Computed values

optB88-vdW//rev-vdW-DF2 run on reaction Ru(cymene)(tmm)* + O* → Ru(CH2C(CH)CH2)(cymene)* + OH* on Ru(0001) precovered with 5.0 O per nm², 1.59 nm² cell, cymene: p-cymene, tmm: trimethylenemethane (remark: the same calculation in rev-vdW-DF2 missed its lab check on clean surfaces' barriers; the clean surface's cell may differ in width) finished: transition-state destabilization relative to the clean surface, both energies referenced to the gas (positive = less stable) = 0.42 eV
r2SCAN+rVV10 run on anatase cell of 16 TiO₂ units with 1 In and 1 Sb occupying Ti positions, stress-free P1 structure, lowest-energy arrangement identified (remark: not checked against measurements) finished: O weight at the valence band maximum (VBM) = 0.95, Ti weight at the conduction band minimum (CBM) = 0.97
HISS run on wurtzite AlN (P63mc), Sb on N's site, net spin 2 μB at charge +2 and 1 μB at charge +1 (remark: the spin is unsure; such barriers missed their lab check, and real ones can be far lower) finished: non-radiative hole-capture barrier by Marcus theory, starting from charge state +1 = 0.37 eV
HSE06 at r2SCAN's lattice run on θ-Al₂O₃ (No. 12), N(O)-V(Al) pair, defect charge +4, O site with coordination number 3, local symmetry Cs (remark: the structure may be metastable in r2SCAN) finished: N–O separation averaged over 3 neighbours of the defect's nitrogen atom (100-site supercell, single-k-point sampling) = 1.238 Å
HSE06 ΔSCF on r2SCAN+rVV10 geometries run on bare β-Si₃N₄ (0001) surface, Sn atom (bonded to 4 N, and to N of the surface) of intact adsorbed Sn(NMe2)4, surface coverage 0.67 nm⁻² (remark: not checked against measurements; the surface is metastable, as it has a lower form; less sure, as electrons probably drifted into a level that the hole pulls down) finished: core-level Sn 3d5/2 binding-energy shift relative to Sn bonded to 4 N in gaseous Sn(NMe2)4 = 1.28 eV
r2SCAN molecular dynamics run on fluorinated monoclinic HfO2(-111), with 18.3 F per nm², one impact of a neutral 25 eV F atom, incident along the normal, aimed at a point 0.1 Å from the highest Hf atom, on a line that passes 0.54 Å from F 1.8 Å above the top and 0.10 Å from Hf at the top, slab at 0 K, depths below the host's highest atom, negative above it (remark: one trajectory, not a mean) finished: potential energy change at 25.7 fs = 2.99 eV, potential energy change at 33.2 fs = 9.98 eV, potential energy change at 56.8 fs = 11.02 eV, potential energy change at 114.6 fs = 11.24 eV, potential energy change at 142.3 fs = 9.89 eV, potential energy change at 225.9 fs = 9.63 eV
r2SCAN+rVV10//rev-vdW-DF2 run on AlH2(EtCp) adsorbed on Al/Ru-terminated RuAl(110) (remark: the same calculation in rev-vdW-DF2 missed its lab check; an adsorbate's ring lies on the surface, and has nearly left its metal; the slab's lower magnetic state isn't used) finished: surface binding energy of the adsorbate, E_b (negative if bound) = -4.92 eV, formation energy E_f with respect to solid aluminum and gaseous CH₄ and H₂ = 3.81 eV
ωB97M-V//r2SCAN+rVV10 run on CuCl(110) slab, reaction Cu* + Cl* + HNMe2(g) → Cu(NMe2)* + HCl(g) at a top Cu atom (originally bonded to 3 Cl), 1.60 nm² surface cell (remark: not checked against measurements; the whole slab distorted, so it may not be the real surface) finished: reaction energy of ligand uptake = 1.10 eV
harmonic transition-state theory on optB88-vdW//rev-vdW-DF2 run on SiH₂I₂(ads) → SiHI₂(ads) + H(ads) on Si-terminated NbSi₂(101̄2), N(CH₃)₂-precovered at 3.9 nm⁻², surface cell area 1.53 nm² (remark: the same calculation in rev-vdW-DF2 missed its lab check on clean surfaces' barriers; an adsorbed state may be short-lived; it may split as it lands; the surface itself rearranges; the layer rearranges into a higher form than its reference, and a lower one may exist; only an estimate, as no saddle converged) finished: log10 k_f(200 °C) in s⁻¹ = 5.5, log10 k_f(300 °C) in s⁻¹ = 6.6, log10 k_f(400 °C) in s⁻¹ = 7.5
HSE06 run on an O vacancy with 2 Al in place of 2 Hf beside it near the interface of amorphous HfO2 on amorphous InGaZnO4, 0.0 Å into the amorphous HfO2 from interface 1 (remark: one site in one model; includes a wider rearrangement of the stack; a lower structure may be missing; a hybrid's energy for a metal is a doubtful reference; not checked against measurements) finished: passivation reaction energy (negative if exothermic) exchanging atoms with fcc Al and hcp Hf (Fermi level at mid-gap of amorphous InGaZnO4) = 7.11 eV
optB86b-vdW run on monolayer HfS₂ supported by a polar CuGaP₂Se₆ monolayer, polar layer strained into a √3×√3 on 1×1 coincidence cell at 30° rotation, with both its copper side and its dipole facing HfS₂ (remark: not checked against measurements; the polarity is only the starting one, as the polar layer doesn't keep both) finished: VB offset (positive when the HfS₂ edge lies above the polar layer's) = -0.983 eV, HfS₂ VBM vs. vacuum below the polar layer = -6.639 eV, E_CBM(HfS₂) − E_CBM(polar layer) = -0.726 eV, conduction band edge E_c of HfS₂ with respect to the vacuum level beneath the polar layer = -5.450 eV
HSE06 on r2SCAN geometries run on amorphous Ga-Zn mixed oxide with a molar Ga-to-Zn ratio of 1:2, Zn atom (bonded to 4 O; 2.72 Å from the defect) at an O vacancy (charge 0; the missing O was bonded to 1 Ga and 3 Zn; nearest metals Zn at 1.4 Å, Ga at 1.7 Å, Zn at 2.5 Å, Zn at 2.7 Å and Zn at 2.8 Å) (remark: such values missed their lab check; a learned potential made the glass) finished: ⁶⁷Zn quadrupole coupling C_Q (eQV_zz/h) = 26.8 MHz
optB88-vdW//rev-vdW-DF2 run on the reaction Ni(CH2CHCH2)(Cp)* → Ni(CH2CHCH)(Cp)* + H* on Ni-terminated δ-Ni2Si(100) (axes b < a < c) precovered with 2.9 N(CH3)2 per nm², 1.05 nm² cell (remark: the same calculation in rev-vdW-DF2 missed its lab check on clean surfaces' barriers; the surface itself rearranges; the layer rearranges into a higher form than its reference, and a lower one may exist; it binds differently on the clean surface) finished: transition-state destabilization relative to the clean surface, both energies referenced to the gas (positive = less stable) = 2.08 eV
LAK ΔSCF on r2SCAN geometries run on amorphous In-Ga mixed oxide with a molar In-to-Ga ratio of 1:2, Ga atom (with a share of the trapped electrons; neighbours O at 1.82, 1.98 and 1.99 Å; nearest metal Ga at 2.42 Å; 1.44 Å from the defect) at an O vacancy (charge 0; the missing O was bonded to 3 Ga; nearest metals Ga at 1.4 Å, Ga at 1.6 Å, Ga at 2.3 Å, In at 3.2 Å and In at 3.7 Å) (remark: not checked against measurements; a learned potential made the glass; includes a lasting rearrangement of the glass) finished: ΔE_B(Ga 2p) with respect to the pristine-film Ga average = -0.60 eV
HSE06 ΔSCF on r2SCAN geometries run on amorphous In-Zn oxide (In:Zn = 5:1), defect-free (remark: such values missed their lab check; a learned potential made the glass) finished: Δ⟨BE(O 1s) − BE(Zn 2p)⟩ vs crystalline ZnO, max over 7 quenched samples = -0.34 eV, run-to-run scatter (1σ, 7 melt-quench runs) of the change in average ΔE_B(O 1s − Zn 2p) = 0.08 eV
LAK on r2SCAN geometries run on non-crystalline In–Ga–Zn oxide with [In]:[Ga]:[Zn] = 10:1:1, 60 In atoms, non-defective cell, melt-quench realization 6 (remark: such values missed their lab check, which had only other elements; a learned potential made the glass) finished: mean absolute ¹¹⁵In NQCC (C_Q) over all In nuclei = 209 MHz, site-averaged magnitude of the ¹¹⁵In NMR quadrupolar coupling C_Q (25 sites with 5 O in the first coordination shell) = 211 MHz, site-averaged magnitude of the ¹¹⁵In NMR quadrupolar coupling C_Q (32 sites with 6 O in the first coordination shell) = 204 MHz
PBEsol ΔSCF on r2SCAN geometries run on monoclinic HfO₂(010) sandwiched between TiN(001) electrodes with an excess of 7.5 O atoms/nm², Hf atom (bonded to 6 O at 1.99 to 2.17 Å; 2.0 Å from the defect's centre; 3.1 Å into the monoclinic HfO2(010) from the electrode's outer plane) at an O vacancy (4.1 Å into the monoclinic HfO2(010) from the electrode's outer plane) in a stack (remark: atoms' shifts narrowly missed their lab check; one small model of the interface; includes a wider rearrangement of the stack; atoms move off their sites; the defect has rebonded away from its first site; a lower structure may be missing; the frozen core made Hf's shifts 21% too large in test molecules) finished: Hf 4f BE shift vs. the same atom without the defect = 0.23 eV, contribution of initial-state effects to the hafnium 4f XPS shift compared with the same atom without the defect = 0.23 eV, final-state term of ΔE_B(Hf 4f) relative to the same atom in the defect-free model = 0.00 eV
r2SCAN on HSE06 geometries run on hexagonal BN, Si(B)-V(B) pair, at the measured lattice, charge -1, spin 1/2, about C1 symmetry, nucleus: N with 3 B at 1.43 to 1.47 Å, 2.43 Å from the atom with the most spin (remark: in a test radical the isotropic part was over 25% off the all-electron value) finished: isotropic hyperfine parameter A_iso of ¹⁴N = 11.3 MHz, nitrogen-14 anisotropic hyperfine parameter (A∥ − a)/2 = 1.86 MHz
r2SCAN + one-dimensional multiphonon theory with HSE06 coupling run on monoclinic O₂Zr (No. 14), Bi(Zr) defect, μ_tot(q = +1) = 0 μB, μ_tot(q = 0) = 1 μB (remark: one charge is never the lowest (negative U); other routes probably dominate; such values missed their lab check badly, and real capture can be far faster) finished: electron capture cross-section σ_n at 300 K via direct multiphonon emission, defect charge q = +1 before capture = 6.6e-20 cm²
PBE0-D3(BJ)//ωB97X-D3(BJ) run on the gas-phase dissociative electron attachment e⁻ + P(OH)(OiPr)2 → P(OiPr)2⁻ + OH (remark: not checked against measurements) finished: thermochemical threshold E_th(0 K) = 3.79 eV
r2SCAN+rVV10 run on fluorinated (111) surface of cubic bixbyite Y₂O₃, 3.1 F atoms/nm², ligand transfer F* + HCl → Cl* + HF, which hands Cl to a top Y atom (originally bonded to 3 O and 3 F), 1.94 nm² surface cell (remark: the ligand ends on another atom) finished: product Cl-Y separation across the intended bond = 5.90 Å
HSE06 run on C (No. 227), Sn(C)-V(C) pair, charge 0, spin 1, about D3d symmetry, nucleus: Sn with 6 C at 2.09 Å, part of the defect, 2.09 Å from the atom with the most spin (remark: the isotropic part lacks core polarization) finished: isotropic ¹¹⁹Sn hyperfine coupling constant A_iso = 1105 MHz, anisotropic ¹¹⁹Sn hyperfine coupling constant b (A∥ = a + 2b) = -17.7 MHz
TASK on r2SCAN+rVV10 geometries run on a shorted capacitor of wurtzite Al0.67Sc0.33N (0001) between Mo(110) electrodes, 8 cation planes thick, ordered alloy with zigzag chains of the rarer cation, bcc Mo strained to fit the film, abrupt single-domain model, with W in place of the metal of the electrode's first plane at its top interface (remark: not checked against measurements) finished: up-minus-down polarization difference in n-type SBH, averaged over both electrodes = 0.08 eV
optB88-vdW//rev-vdW-DF2 run on surface reaction Al(CH₃)₂BrCl* → Al(CH₃)₂Br* + Cl* on aluminum-terminated D023-ZrAl₃(110) (remark: this method puts whole depositions too far uphill) finished: ΔE_rxn (species adsorbed separately) = -0.28 eV
DD-r2SCAN run on cubic In₂O₃, Rh(In) defect, at the In site with 6 O neighbors (average distance 2.18 Å), spin moment 2 μB in the +2 charge state and 1 μB in the +1 charge state finished: ΔQ (+2/+1) = 2.01 amu^½ Å, maximum displacement of any atom between the q = +2 and q = +1 geometries = 0.17 Å
r2SCAN ΔSCF on r2SCAN+rVV10 geometries run on clean (010) face of orthorhombic NiSi (Pnma, shortest axis b), N atom (bonded to 2 C and Ta; N-C 1.45 Å, N-Ta 1.94 Å; one of 2 alike) of intact adsorbed Ta(NMe2)5, surface coverage 0.44 nm⁻² (remark: not checked against measurements; the thin slab distorts; the surface is metastable, as it has a lower form; at best metastable, as a reacted form is lower; a charge-transfer final state, so the main line may lie higher) finished: core-level N 1s binding-energy shift (relative to N bonded to 2 C and Ta in gaseous Ta(NMe2)5, a mean over 5 such atoms, after adding the adsorbate-free surface's work function) = 1.15 eV, final-state (screening) part of the N 1s shift (relative to N bonded to 2 C and Ta in gaseous Ta(NMe2)5, a mean over 5 such atoms, after adding the adsorbate-free surface's work function) = -1.76 eV
rev-vdW-DF2 run on Ni_ads on the S surface of free-standing monolayer 2H-WSSe (Janus) (remark: not checked against measurements) finished: defect formation energy in the neutral charge state, with the Ni chemical potential set by fcc Ni = 1.63 eV
rev-vdW-DF2 + harmonic transition-state theory run on inward diffusion of F at the Al/Rh-terminated RhAl(110) surface, the most weakly bound atom of an adsorbed layer of 10.6 F atoms/nm² (8 per cell), with the others left on the surface, from its most stable site on the surface to that 2.15 to 4.3 Å deep (remark: not checked against measurements; the layer reconstructs the surface, and other reconstructions may be lower; metastable, as a structure with another adatom moved lies lower) finished: log₁₀ rate constant (s⁻¹) at 200 °C = -33.8, log₁₀ rate constant (s⁻¹) at 300 °C = -25.7, log₁₀ rate constant (s⁻¹) at 400 °C = -20.1
PBEsol ΔSCF on HSE06 geometries run on amorphous ZrO2 on amorphous Al2O3, O atom (bonded to 4 Al at 1.75 to 2.22 Å; 3.0 Å from the defect's centre; 2.2 Å into the amorphous Al2O3 from the interface) at an O vacancy (charge +2; 3.0 Å into the amorphous Al2O3 from the interface) in a stack (remark: atoms' shifts narrowly missed their lab check; one small model of the interface; includes a wider rearrangement of the stack; includes this model's interface dipole) finished: O 1s XPS peak shift toward higher binding energy from the average position inside the amorphous ZrO₂ before the defect is introduced = 1.98 eV, O 1s binding energy shift due to initial-state effects, relative to the line averaged over the interior of the amorphous ZrO₂ before the defect is introduced = 0.89 eV, final-state term in ΔE_B(O 1s), taking the interior mean of the defect-free amorphous ZrO₂ as zero = 1.09 eV
ωB97X-D3(BJ) run on protolytic elimination of HI from SiH₂INH₂ + NH₃ to form SiH₂(NH₂)₂ in the gas phase finished: Si–I bond distance (reacting bond, first reactant) = 2.45 Å, MBO of the reacting Si–I bond in reactant 1 = 1.09, Si partial charge in the first reactant (Hirshfeld scheme) = 0.34 e, length of the reacting H–N bond in the second reactant = 1.01 Å, Mayer bond order of the reacting H-N bond in the second reactant = 1.00
rev-vdW-DF2 run on reaction Ni(iPr-amd)* + H* → Ni* + HiPr-amd* on Al-terminated NiAl(100), HiPr-amd: N,N'-diisopropylacetamidine, iPr-amd: N,N'-diisopropylacetamidinate finished: length of the breaking Ni-N bond in the transition state = 2.45 Å, N···H distance in the TS geometry (bond making) = 1.49 Å, ν‡ (magnitude of the imaginary frequency, fixed slab) = 1260 cm-1, transition-state net Bader charge of the adsorbate = -3.49 e, zero-point energy correction to the forward activation energy = -0.04 eV
r2SCAN ΔSCF on r2SCAN+rVV10 geometries run on bare Co(0001), surface Co atom (bonded to 9 Co, and to Zr of the adsorbate; 0.2 Å below the adsorbate-free surface's top heavy atom) beside intact adsorbed ZrCl4, coverage 1.19 per nm² (remark: its lab check passed, but had no case like this; about the mean of a spin-split line) finished: Co 2p3/2 binding energy shift relative to the substrate peak = 0.10 eV, Co 2p3/2 BE shift from the substrate line (initial-state part only) = -0.10 eV, final-state contribution to the Co 2p3/2 core-level shift relative to the substrate peak = 0.20 eV